Relaxed structures from a DFT study of Al(CH3)3 adsorbed on Al-terminated γ-TiAl(110) precovered with 7.3 Br per nm²

They can include metastable forms and reference structures, such as a clean host or a free molecule. Learned potentials proposed many of the starting structures, and made any amorphous part.

A slab (Al49Br10C3H9Ti36), relaxed in rev-vdW-DF2 with the first 48 atoms held:
107
Lattice="12.1905 0 0 -4.0635 11.2331 0 0 0 30" pbc="T T F"
Al 0 1.404 6
Al 4.064 1.404 6
Al 8.127 1.404 6
Al 0 4.212 6
Al 4.064 4.212 6
Al 8.127 4.212 6
Al 0 7.021 6
Al 4.064 7.021 6
Al 8.127 7.021 6
Al 0 9.829 6
Al 4.064 9.829 6
Al 8.127 9.829 6
Ti 2.032 0 7.404
Ti 6.095 0 7.404
Ti 10.159 0 7.404
Ti 2.032 2.808 7.404
Ti 6.095 2.808 7.404
Ti 10.159 2.808 7.404
Ti -2.032 5.617 7.404
Ti 2.032 5.617 7.404
Ti 6.095 5.617 7.404
Ti -2.032 8.425 7.404
Ti 2.032 8.425 7.404
Ti 6.095 8.425 7.404
Al 0 1.404 8.808
Al 4.064 1.404 8.808
Al 8.127 1.404 8.808
Al 0 4.212 8.808
Al 4.064 4.212 8.808
Al 8.127 4.212 8.808
Al 0 7.021 8.808
Al 4.064 7.021 8.808
Al 8.127 7.021 8.808
Al 0 9.829 8.808
Al 4.064 9.829 8.808
Al 8.127 9.829 8.808
Ti 2.032 0 10.212
Ti 6.095 0 10.212
Ti 10.159 0 10.212
Ti 2.032 2.808 10.212
Ti 6.095 2.808 10.212
Ti 10.159 2.808 10.212
Ti -2.032 5.617 10.212
Ti 2.032 5.617 10.212
Ti 6.095 5.617 10.212
Ti -2.032 8.425 10.212
Ti 2.032 8.425 10.212
Ti 6.095 8.425 10.212
Al 8.133 1.411 11.592
Al 4.054 4.175 11.649
Al 8.124 4.245 11.57
Al 0.031 7.001 11.606
Al 4.049 6.99 11.587
Al 8.113 7.101 11.597
Al 4.043 9.828 11.575
Al -0.006 1.399 11.739
Al 4.067 1.366 11.685
Al 0.008 4.178 11.715
Al 0.024 9.836 11.665
Al 8.105 9.848 11.706
Ti 6.172 2.815 12.937
Ti 6.051 5.671 12.949
Ti 10.113 5.732 12.884
Ti 2.088 5.577 13.011
Ti 2.063 8.339 12.994
Ti -1.921 8.446 13.038
Ti 5.955 8.446 12.967
Ti 2.106 11.223 13.031
Ti 10.053 0.027 13.079
Ti 2.119 2.701 13.125
Ti 10.03 2.846 13.084
Ti -2.052 11.169 13.063
Al 7.977 7.151 14.306
Al 4.005 9.795 14.308
Al 8.082 4.285 14.368
Al 0.052 7.018 14.375
Al 8.053 1.426 14.546
Al 4.145 7.026 14.469
Al 4.74 4.227 14.72
Al 4.915 1.407 14.854
Al -1.017 4.292 14.913
Al 1.022 9.778 14.992
Al 6.871 9.8 15.144
Al 10.916 1.438 15.195
Br 2.077 4.315 15.231
Br 2.406 1.139 15.299
Br -2.612 9.26 15.393
Br 7.964 5.746 16.475
Br -0.507 5.848 16.737
Br 8.139 1.13 16.927
Br 4.949 3 16.902
H 6.475 8.205 16.986
Br 3.757 6.978 17.107
C 6.457 9.303 17.089
H 5.47 9.795 17.154
Br -0.391 1.731 17.35
Br 0.59 9.769 17.272
H 7.184 9.703 17.807
Al 5.159 8.263 18.726
H 3.318 10.08 18.83
H 6.666 6.18 19.083
C 4.018 9.617 19.54
C 6.322 7.028 19.691
H 4.619 10.422 19.993
H 7.214 7.545 20.081
H 3.422 9.158 20.345
H 5.78 6.618 20.558

A slab (Al49Br10C3H9Ti36), relaxed in rev-vdW-DF2 with the first 48 atoms held:
107
Lattice="12.1905 0 0 -4.0635 11.2331 0 0 0 30" pbc="T T F"
Al 0 1.404 6
Al 4.064 1.404 6
Al 8.127 1.404 6
Al 0 4.212 6
Al 4.064 4.212 6
Al 8.127 4.212 6
Al 0 7.021 6
Al 4.064 7.021 6
Al 8.127 7.021 6
Al 0 9.829 6
Al 4.064 9.829 6
Al 8.127 9.829 6
Ti 2.032 0 7.404
Ti 6.095 0 7.404
Ti 10.159 0 7.404
Ti 2.032 2.808 7.404
Ti 6.095 2.808 7.404
Ti 10.159 2.808 7.404
Ti -2.032 5.617 7.404
Ti 2.032 5.617 7.404
Ti 6.095 5.617 7.404
Ti -2.032 8.425 7.404
Ti 2.032 8.425 7.404
Ti 6.095 8.425 7.404
Al 0 1.404 8.808
Al 4.064 1.404 8.808
Al 8.127 1.404 8.808
Al 0 4.212 8.808
Al 4.064 4.212 8.808
Al 8.127 4.212 8.808
Al 0 7.021 8.808
Al 4.064 7.021 8.808
Al 8.127 7.021 8.808
Al 0 9.829 8.808
Al 4.064 9.829 8.808
Al 8.127 9.829 8.808
Ti 2.032 0 10.212
Ti 6.095 0 10.212
Ti 10.159 0 10.212
Ti 2.032 2.808 10.212
Ti 6.095 2.808 10.212
Ti 10.159 2.808 10.212
Ti -2.032 5.617 10.212
Ti 2.032 5.617 10.212
Ti 6.095 5.617 10.212
Ti -2.032 8.425 10.212
Ti 2.032 8.425 10.212
Ti 6.095 8.425 10.212
Al 8.134 1.41 11.591
Al 4.054 4.174 11.65
Al 8.124 4.244 11.569
Al 0.031 7.003 11.607
Al 4.05 6.99 11.587
Al 8.113 7.099 11.594
Al 4.045 9.827 11.575
Al -0.005 1.401 11.739
Al 4.067 1.365 11.688
Al 0.009 4.179 11.715
Al 0.023 9.836 11.668
Al 8.106 9.849 11.703
Ti 6.175 2.813 12.938
Ti 6.051 5.667 12.947
Ti 10.112 5.732 12.884
Ti 2.088 5.58 13.011
Ti 2.066 8.341 12.996
Ti -1.93 8.447 13.036
Ti 5.962 8.445 12.965
Ti 2.109 11.222 13.032
Ti 10.056 0.028 13.076
Ti 2.118 2.704 13.126
Ti 10.031 2.846 13.083
Ti -2.055 11.171 13.068
Al 7.976 7.142 14.303
Al 4.013 9.795 14.308
Al 8.083 4.284 14.369
Al 0.052 7.022 14.374
Al 8.06 1.425 14.549
Al 4.151 7.026 14.468
Al 4.745 4.227 14.722
Al 4.924 1.407 14.858
Al -1.007 4.291 14.907
Al 1.036 9.778 15.002
Al 6.891 9.8 15.134
Al 10.937 1.438 15.18
Br 2.08 4.322 15.233
Br 2.414 1.149 15.301
Br -2.593 9.277 15.388
Br 7.968 5.746 16.475
Br -0.507 5.853 16.732
Br 8.123 1.098 16.927
Br 4.955 3.007 16.906
H 6.5 8.198 16.965
Br 3.761 6.991 17.103
C 6.481 9.296 17.078
H 5.494 9.786 17.151
Br -0.398 1.732 17.346
Br 0.607 9.767 17.281
H 7.212 9.69 17.796
Al 5.211 8.229 18.717
H 3.39 10.061 18.878
H 6.516 6.021 19.085
C 6.38 6.963 19.636
C 4.095 9.58 19.571
H 7.38 7.388 19.818
H 4.711 10.372 20.028
H 3.505 9.116 20.378
H 5.949 6.714 20.619

A slab (Al49Br10C3H9Ti36), relaxed in rev-vdW-DF2 with the first 48 atoms held:
107
Lattice="12.1905 0 0 -4.0635 11.2331 0 0 0 30" pbc="T T F"
Al 0 1.404 6
Al 4.064 1.404 6
Al 8.127 1.404 6
Al 0 4.212 6
Al 4.064 4.212 6
Al 8.127 4.212 6
Al 0 7.021 6
Al 4.064 7.021 6
Al 8.127 7.021 6
Al 0 9.829 6
Al 4.064 9.829 6
Al 8.127 9.829 6
Ti 2.032 0 7.404
Ti 6.095 0 7.404
Ti 10.159 0 7.404
Ti 2.032 2.808 7.404
Ti 6.095 2.808 7.404
Ti 10.159 2.808 7.404
Ti -2.032 5.617 7.404
Ti 2.032 5.617 7.404
Ti 6.095 5.617 7.404
Ti -2.032 8.425 7.404
Ti 2.032 8.425 7.404
Ti 6.095 8.425 7.404
Al 0 1.404 8.808
Al 4.064 1.404 8.808
Al 8.127 1.404 8.808
Al 0 4.212 8.808
Al 4.064 4.212 8.808
Al 8.127 4.212 8.808
Al 0 7.021 8.808
Al 4.064 7.021 8.808
Al 8.127 7.021 8.808
Al 0 9.829 8.808
Al 4.064 9.829 8.808
Al 8.127 9.829 8.808
Ti 2.032 0 10.212
Ti 6.095 0 10.212
Ti 10.159 0 10.212
Ti 2.032 2.808 10.212
Ti 6.095 2.808 10.212
Ti 10.159 2.808 10.212
Ti -2.032 5.617 10.212
Ti 2.032 5.617 10.212
Ti 6.095 5.617 10.212
Ti -2.032 8.425 10.212
Ti 2.032 8.425 10.212
Ti 6.095 8.425 10.212
Al 4.077 1.395 11.648
Al 8.101 1.414 11.609
Al 4.048 4.184 11.643
Al 8.129 4.229 11.585
Al 0.012 6.988 11.595
Al 4.068 7.01 11.571
Al 8.136 7.086 11.598
Al 0.034 9.841 11.609
Al 4.055 9.835 11.621
Al -0.038 1.381 11.733
Al -0.018 4.165 11.692
Al 8.127 9.869 11.709
Ti -2.035 5.655 12.94
Ti 6.102 5.698 12.929
Ti 9.999 0.053 13.05
Ti 6.142 2.862 12.97
Ti 2.068 5.575 12.971
Ti 2.089 8.347 12.956
Ti -1.964 8.442 13.007
Ti 6.058 8.467 12.999
Ti 2.015 2.709 13.096
Ti 10.032 2.797 13.148
Ti -1.928 11.21 13.094
Ti 2.103 11.223 13.162
Al 0.002 6.944 14.311
Al 4.083 7 14.347
Al 8.137 7.113 14.338
Al 0.158 9.771 14.338
Al 4.371 1.443 14.444
Al 8.079 4.298 14.393
Al 7.996 1.488 14.606
Al 3.728 9.698 14.697
Al 4.709 4.294 14.84
Br 1.929 4.303 15.146
Al -1.097 4.366 15.064
Br 6.408 9.835 15.14
Br 1.355 1.001 15.297
Al 11.002 1.6 15.274
Al -2.108 8.694 15.592
Al 6.43 0.059 16.272
Br 8.001 5.659 16.512
H 8.601 2.198 16.666
Br 4.289 2.615 16.719
Br 4.393 6.164 16.697
Br 0.129 7.904 16.697
H 4.526 8.948 16.744
C 7.64 1.684 16.833
C 3.615 9.562 16.823
H 6.905 2.471 17.047
H 2.821 8.879 17.154
Br -0.779 4.572 17.358
Br 10.889 1.021 17.541
Br -3.1 9.27 17.582
H 0.046 11.045 17.55
H 3.881 10.237 17.656
H 7.87 1.153 17.774
C 1.117 11.033 17.797
H 1.329 10.079 18.3
H 5.357 0.609 18.524

A slab (Al49Br10C3H9Ti36), relaxed in rev-vdW-DF2 with the first 48 atoms held:
107
Lattice="12.1905 0 0 -4.0635 11.2331 0 0 0 30" pbc="T T F"
Al 0 1.404 6
Al 4.064 1.404 6
Al 8.127 1.404 6
Al 0 4.212 6
Al 4.064 4.212 6
Al 8.127 4.212 6
Al 0 7.021 6
Al 4.064 7.021 6
Al 8.127 7.021 6
Al 0 9.829 6
Al 4.064 9.829 6
Al 8.127 9.829 6
Ti 2.032 0 7.404
Ti 6.095 0 7.404
Ti 10.159 0 7.404
Ti 2.032 2.808 7.404
Ti 6.095 2.808 7.404
Ti 10.159 2.808 7.404
Ti -2.032 5.617 7.404
Ti 2.032 5.617 7.404
Ti 6.095 5.617 7.404
Ti -2.032 8.425 7.404
Ti 2.032 8.425 7.404
Ti 6.095 8.425 7.404
Al 0 1.404 8.808
Al 4.064 1.404 8.808
Al 8.127 1.404 8.808
Al 0 4.212 8.808
Al 4.064 4.212 8.808
Al 8.127 4.212 8.808
Al 0 7.021 8.808
Al 4.064 7.021 8.808
Al 8.127 7.021 8.808
Al 0 9.829 8.808
Al 4.064 9.829 8.808
Al 8.127 9.829 8.808
Ti 2.032 0 10.212
Ti 6.095 0 10.212
Ti 10.159 0 10.212
Ti 2.032 2.808 10.212
Ti 6.095 2.808 10.212
Ti 10.159 2.808 10.212
Ti -2.032 5.617 10.212
Ti 2.032 5.617 10.212
Ti 6.095 5.617 10.212
Ti -2.032 8.425 10.212
Ti 2.032 8.425 10.212
Ti 6.095 8.425 10.212
Al 4.07 1.406 11.569
Al 4.053 4.232 11.589
Al 0.04 6.976 11.583
Al 4.024 7.025 11.558
Al 8.108 7.032 11.637
Al 0.022 9.812 11.564
Al 4.052 9.89 11.618
Al -0.003 1.374 11.72
Al 8.136 1.442 11.7
Al 0.012 4.179 11.682
Al 8.125 4.237 11.689
Al 8.13 9.809 11.727
Ti 2.077 8.421 12.911
Ti 6.04 0.045 12.962
Ti 2.141 2.75 12.992
Ti 5.998 2.884 13.027
Ti -1.969 5.636 13.021
Ti 5.956 5.718 12.968
Ti -1.912 8.376 12.966
Ti 5.89 8.426 12.998
Ti -1.909 11.178 13.047
Ti 10.152 2.82 13.105
Ti 2.108 5.606 13.095
Ti 6.086 11.203 13.073
Al 0.181 7.002 14.328
Al 8.17 7.24 14.306
Al 0.101 9.823 14.407
Al 4.109 1.368 14.487
Al 0.444 4.127 14.453
Al 4.056 4.19 14.547
Al 3.958 7.074 14.516
Al 3.253 9.873 14.79
Al 7.265 1.413 14.881
Al 1.15 1.368 15.047
Al 6.975 4.197 15.095
Al -2.881 9.764 15.107
Br 9.825 1.375 15.231
Br 6.456 9.518 15.202
Br 10.337 4.532 15.381
Al 2.476 5.608 16.126
Br 7.542 6.205 16.527
Br 0.212 8.31 16.468
H 4.759 7.59 16.57
H 4.243 3.076 16.677
C 4.023 4.153 16.695
Br 4.062 0.648 16.803
C 3.777 7.121 16.771
H 4.926 4.674 17.041
Br 7.25 2.755 17.094
H 3.115 7.921 17.119
Br 3.548 10.46 17.069
Br 0.485 1.961 17.198
H 0.11 5.536 17.391
Br -3.053 9.441 17.41
H 3.312 4.182 17.542
C 1.178 5.448 17.629
H 4.015 6.486 17.643
H 1.317 4.487 18.143
H 1.417 6.257 18.34

A slab (Al49Br10C3H9Ti36), relaxed in rev-vdW-DF2 with the first 48 atoms held:
107
Lattice="12.1905 0 0 -4.0635 11.2331 0 0 0 30" pbc="T T F"
Al 0 1.404 6
Al 4.064 1.404 6
Al 8.127 1.404 6
Al 0 4.212 6
Al 4.064 4.212 6
Al 8.127 4.212 6
Al 0 7.021 6
Al 4.064 7.021 6
Al 8.127 7.021 6
Al 0 9.829 6
Al 4.064 9.829 6
Al 8.127 9.829 6
Ti 2.032 0 7.404
Ti 6.095 0 7.404
Ti 10.159 0 7.404
Ti 2.032 2.808 7.404
Ti 6.095 2.808 7.404
Ti 10.159 2.808 7.404
Ti -2.032 5.617 7.404
Ti 2.032 5.617 7.404
Ti 6.095 5.617 7.404
Ti -2.032 8.425 7.404
Ti 2.032 8.425 7.404
Ti 6.095 8.425 7.404
Al 0 1.404 8.808
Al 4.064 1.404 8.808
Al 8.127 1.404 8.808
Al 0 4.212 8.808
Al 4.064 4.212 8.808
Al 8.127 4.212 8.808
Al 0 7.021 8.808
Al 4.064 7.021 8.808
Al 8.127 7.021 8.808
Al 0 9.829 8.808
Al 4.064 9.829 8.808
Al 8.127 9.829 8.808
Ti 2.032 0 10.212
Ti 6.095 0 10.212
Ti 10.159 0 10.212
Ti 2.032 2.808 10.212
Ti 6.095 2.808 10.212
Ti 10.159 2.808 10.212
Ti -2.032 5.617 10.212
Ti 2.032 5.617 10.212
Ti 6.095 5.617 10.212
Ti -2.032 8.425 10.212
Ti 2.032 8.425 10.212
Ti 6.095 8.425 10.212
Al 8.133 1.41 11.591
Al 4.054 4.174 11.649
Al 8.124 4.244 11.57
Al 0.031 7.002 11.606
Al 4.05 6.99 11.587
Al 8.113 7.1 11.595
Al 4.045 9.827 11.575
Al -0.006 1.4 11.739
Al 4.067 1.365 11.687
Al 0.009 4.178 11.715
Al 0.024 9.836 11.668
Al 8.106 9.848 11.704
Ti 6.174 2.814 12.937
Ti 6.051 5.668 12.947
Ti 10.112 5.732 12.884
Ti 2.088 5.579 13.011
Ti 2.065 8.341 12.995
Ti -1.928 8.447 13.036
Ti 5.96 8.445 12.966
Ti 2.108 11.222 13.032
Ti 10.056 0.027 13.077
Ti 2.118 2.703 13.126
Ti 10.031 2.846 13.083
Ti -2.055 11.17 13.067
Al 7.976 7.144 14.304
Al 4.011 9.795 14.308
Al 8.083 4.284 14.369
Al 0.052 7.021 14.374
Al 8.058 1.425 14.548
Al 4.149 7.026 14.468
Al 4.744 4.227 14.722
Al 4.921 1.407 14.857
Al -1.008 4.291 14.908
Al 1.032 9.778 14.999
Al 6.885 9.8 15.137
Al 10.931 1.438 15.185
Br 2.079 4.32 15.233
Br 2.412 1.146 15.3
Br -2.597 9.273 15.39
Br 7.968 5.745 16.475
Br -0.507 5.852 16.733
Br 8.129 1.109 16.927
Br 4.954 3.006 16.905
H 6.494 8.199 16.972
Br 3.758 6.988 17.104
C 6.474 9.297 17.081
H 5.486 9.787 17.15
Br -0.395 1.732 17.347
Br 0.603 9.769 17.278
H 7.202 9.694 17.8
Al 5.193 8.24 18.719
H 3.369 10.071 18.862
H 6.562 6.069 19.078
C 4.071 9.594 19.56
C 6.361 6.983 19.653
H 7.331 7.441 19.903
H 4.684 10.389 20.017
H 3.478 9.132 20.366
H 5.889 6.683 20.602

A slab (Al49Br10C3H9Ti36), relaxed in rev-vdW-DF2 with the first 48 atoms held:
107
Lattice="12.1905 0 0 -4.0635 11.2331 0 0 0 30" pbc="T T F"
Al 0 1.404 6
Al 4.064 1.404 6
Al 8.127 1.404 6
Al 0 4.212 6
Al 4.064 4.212 6
Al 8.127 4.212 6
Al 0 7.021 6
Al 4.064 7.021 6
Al 8.127 7.021 6
Al 0 9.829 6
Al 4.064 9.829 6
Al 8.127 9.829 6
Ti 2.032 0 7.404
Ti 6.095 0 7.404
Ti 10.159 0 7.404
Ti 2.032 2.808 7.404
Ti 6.095 2.808 7.404
Ti 10.159 2.808 7.404
Ti -2.032 5.617 7.404
Ti 2.032 5.617 7.404
Ti 6.095 5.617 7.404
Ti -2.032 8.425 7.404
Ti 2.032 8.425 7.404
Ti 6.095 8.425 7.404
Al 0 1.404 8.808
Al 4.064 1.404 8.808
Al 8.127 1.404 8.808
Al 0 4.212 8.808
Al 4.064 4.212 8.808
Al 8.127 4.212 8.808
Al 0 7.021 8.808
Al 4.064 7.021 8.808
Al 8.127 7.021 8.808
Al 0 9.829 8.808
Al 4.064 9.829 8.808
Al 8.127 9.829 8.808
Ti 2.032 0 10.212
Ti 6.095 0 10.212
Ti 10.159 0 10.212
Ti 2.032 2.808 10.212
Ti 6.095 2.808 10.212
Ti 10.159 2.808 10.212
Ti -2.032 5.617 10.212
Ti 2.032 5.617 10.212
Ti 6.095 5.617 10.212
Ti -2.032 8.425 10.212
Ti 2.032 8.425 10.212
Ti 6.095 8.425 10.212
Al 0.007 1.442 11.648
Al 8.133 1.381 11.589
Al -0.002 4.231 11.631
Al 4.061 4.192 11.645
Al 8.114 4.188 11.57
Al 8.115 7.032 11.569
Al -0.004 9.831 11.645
Al 4.09 9.8 11.596
Al 8.125 9.857 11.607
Al 4.054 1.385 11.687
Al -0.001 7.04 11.694
Al 4.07 6.991 11.665
Ti 10.059 5.613 12.902
Ti 1.957 0.02 13.022
Ti 10.206 0.003 12.982
Ti 6.161 2.743 12.986
Ti 10.106 2.807 12.989
Ti 6.121 5.587 12.958
Ti 2.111 8.411 13.037
Ti 6.159 8.422 12.996
Ti -2.118 8.473 13.036
Ti 2.114 11.148 12.97
Ti 2.006 2.881 13.105
Ti 2.033 5.563 13.117
Al 8.188 1.389 14.441
Al -0.237 4.221 14.432
Al 8.133 4.152 14.398
Al -0.092 9.742 14.378
Al 4.214 9.785 14.405
Al 4.28 4.234 14.45
Al 8.097 7.038 14.456
Al 7.927 9.848 14.577
Al -0.747 7.045 14.782
Al 4.887 7.017 14.902
Al 11.391 1.479 14.958
Br 1.986 1.393 15.201
Al 5.158 1.615 15.152
Br 2.024 7.056 15.242
Br 7.985 5.488 16.489
Br 0.525 10.85 16.545
Br 4.17 11.198 16.542
Br -0.605 5.554 16.709
Br 8.471 9.356 16.823
Br 4.706 3.258 16.891
Br 11.333 1.855 17.246
Br 4.891 7.313 17.252
H 2.168 4.785 17.902
H 1.043 8.076 17.987
H 2.225 9.248 18.631
C 1.686 8.313 18.851
C 2.331 4.992 18.973
Al 2.912 6.842 19.339
H 3.035 4.236 19.355
H 1.361 4.81 19.469
H 1.008 8.529 19.697
H 5.146 6.464 20.615
H 4.752 8.199 20.59
C 4.319 7.189 20.672
H 3.896 7.106 21.688

A slab (Al49Br10C3H9Ti36), relaxed in rev-vdW-DF2 with the first 48 atoms held:
107
Lattice="12.1905 0 0 -4.0635 11.2331 0 0 0 27.5" pbc="T T F"
Al 0 1.404 6
Al 4.064 1.404 6
Al 8.127 1.404 6
Al 0 4.212 6
Al 4.064 4.212 6
Al 8.127 4.212 6
Al 0 7.021 6
Al 4.064 7.021 6
Al 8.127 7.021 6
Al 0 9.829 6
Al 4.064 9.829 6
Al 8.127 9.829 6
Ti 2.032 0 7.404
Ti 6.095 0 7.404
Ti 10.159 0 7.404
Ti 2.032 2.808 7.404
Ti 6.095 2.808 7.404
Ti 10.159 2.808 7.404
Ti -2.032 5.617 7.404
Ti 2.032 5.617 7.404
Ti 6.095 5.617 7.404
Ti -2.032 8.425 7.404
Ti 2.032 8.425 7.404
Ti 6.095 8.425 7.404
Al 0 1.404 8.808
Al 4.064 1.404 8.808
Al 8.127 1.404 8.808
Al 0 4.212 8.808
Al 4.064 4.212 8.808
Al 8.127 4.212 8.808
Al 0 7.021 8.808
Al 4.064 7.021 8.808
Al 8.127 7.021 8.808
Al 0 9.829 8.808
Al 4.064 9.829 8.808
Al 8.127 9.829 8.808
Ti 2.032 0 10.212
Ti 6.095 0 10.212
Ti 10.159 0 10.212
Ti 2.032 2.808 10.212
Ti 6.095 2.808 10.212
Ti 10.159 2.808 10.212
Ti -2.032 5.617 10.212
Ti 2.032 5.617 10.212
Ti 6.095 5.617 10.212
Ti -2.032 8.425 10.212
Ti 2.032 8.425 10.212
Ti 6.095 8.425 10.212
Al 8.139 1.391 11.57
Al 8.137 4.241 11.574
Al -0.003 7.032 11.588
Al 4.056 6.963 11.613
Al 8.108 7.064 11.597
Al 4.058 9.805 11.574
Al 0.003 1.409 11.719
Al 4.072 1.395 11.708
Al -0.014 4.184 11.674
Al 4.082 4.189 11.696
Al 0.004 9.842 11.674
Al 8.117 9.862 11.671
Ti 10.085 5.71 12.91
Ti 6.248 2.805 12.966
Ti 10.04 2.832 13.028
Ti 1.978 5.591 12.969
Ti 6.167 5.606 13.033
Ti 2.04 8.361 12.971
Ti 6.035 8.428 12.951
Ti -2.025 8.451 12.982
Ti 2.114 11.181 13.007
Ti 6.033 11.217 13.03
Ti 2.083 2.803 13.134
Ti -2.05 11.222 13.088
Al 4.228 6.907 14.349
Al 0.038 7.068 14.327
Al 8.041 7.08 14.297
Al 8.112 1.397 14.443
Al 4.061 9.801 14.495
Al -0.649 4.226 14.634
Al 8.207 4.281 14.659
Al 4.889 1.359 14.806
Al 4.91 4.164 14.832
Al 11.11 1.436 15.024
Al 0.948 9.779 14.98
Al 7.146 9.803 15.014
Br -2.324 9.502 15.237
Br 2.301 1.35 15.281
Br 2.389 4.533 15.284
Br 3.564 7.972 16.434
Br -0.396 5.774 16.544
Br 8.04 0.343 16.663
H 9.437 3.605 16.741
H 7.73 3.075 16.799
C 8.395 3.95 16.814
Br 4.993 2.669 16.956
Al 7.732 5.976 16.987
Br -0.555 1.981 17.243
H 5.075 5.6 17.273
Br 6.98 9.499 17.311
Br 0.481 9.836 17.262
H -2.466 7.68 17.548
C 5.963 5.886 17.849
H 8.338 4.244 17.887
C 9.093 6.937 18.049
H 5.757 6.871 18.294
H 9.757 6.205 18.536
H 6.061 5.156 18.673
H 8.52 7.465 18.828

A slab (Al48Br10Ti36), relaxed in rev-vdW-DF2 with the first 48 atoms held:
94
Lattice="12.1905 0 0 -4.0635 11.2331 0 0 0 30" pbc="T T F"
Al 0 1.404 6
Al 4.064 1.404 6
Al 8.127 1.404 6
Al 0 4.212 6
Al 4.064 4.212 6
Al 8.127 4.212 6
Al 0 7.021 6
Al 4.064 7.021 6
Al 8.127 7.021 6
Al 0 9.829 6
Al 4.064 9.829 6
Al 8.127 9.829 6
Ti 2.032 0 7.404
Ti 6.095 0 7.404
Ti 10.159 0 7.404
Ti 2.032 2.808 7.404
Ti 6.095 2.808 7.404
Ti 10.159 2.808 7.404
Ti -2.032 5.617 7.404
Ti 2.032 5.617 7.404
Ti 6.095 5.617 7.404
Ti -2.032 8.425 7.404
Ti 2.032 8.425 7.404
Ti 6.095 8.425 7.404
Al 0 1.404 8.808
Al 4.064 1.404 8.808
Al 8.127 1.404 8.808
Al 0 4.212 8.808
Al 4.064 4.212 8.808
Al 8.127 4.212 8.808
Al 0 7.021 8.808
Al 4.064 7.021 8.808
Al 8.127 7.021 8.808
Al 0 9.829 8.808
Al 4.064 9.829 8.808
Al 8.127 9.829 8.808
Ti 2.032 0 10.212
Ti 6.095 0 10.212
Ti 10.159 0 10.212
Ti 2.032 2.808 10.212
Ti 6.095 2.808 10.212
Ti 10.159 2.808 10.212
Ti -2.032 5.617 10.212
Ti 2.032 5.617 10.212
Ti 6.095 5.617 10.212
Ti -2.032 8.425 10.212
Ti 2.032 8.425 10.212
Ti 6.095 8.425 10.212
Al 8.132 1.414 11.575
Al 4.055 4.175 11.63
Al 8.132 4.236 11.576
Al 0.007 7.014 11.636
Al 4.066 6.998 11.581
Al 8.109 7.063 11.59
Al 4.067 9.834 11.57
Al 0.021 1.436 11.723
Al 4.062 1.363 11.681
Al 0.011 4.203 11.72
Al 0 9.812 11.701
Al 8.112 9.873 11.689
Ti 6.164 2.794 12.929
Ti 6.037 5.617 12.918
Ti 10.084 5.697 12.949
Ti 10.09 0.085 13.009
Ti 2.114 5.619 12.98
Ti 2.125 8.375 12.989
Ti 6.032 8.433 12.963
Ti 2.115 11.208 13.026
Ti 2.13 2.779 13.114
Ti 10.033 2.857 13.088
Ti -2.096 8.442 13.064
Ti -2.038 11.206 13.071
Al 0.111 7.153 14.342
Al 4.097 9.816 14.29
Al 8.04 4.251 14.394
Al 7.867 7.039 14.365
Al 8.006 1.417 14.459
Al 4.341 7.036 14.58
Al 7.53 9.85 14.593
Al 4.771 4.21 14.739
Al 4.871 1.375 14.822
Al -1.11 4.122 15.125
Al 1.179 9.78 15.058
Br 2.201 4.453 15.243
Br 2.323 1.264 15.285
Al 10.662 1.267 15.317
Br -2.346 9.347 15.505
Br 7.921 5.659 16.543
Br -0.521 6.082 16.571
Br 8.584 0.893 16.872
Br 5.052 2.868 16.894
Br 4.114 7.136 16.925
Br -0.447 2.545 17.127
Br 0.827 9.82 17.346
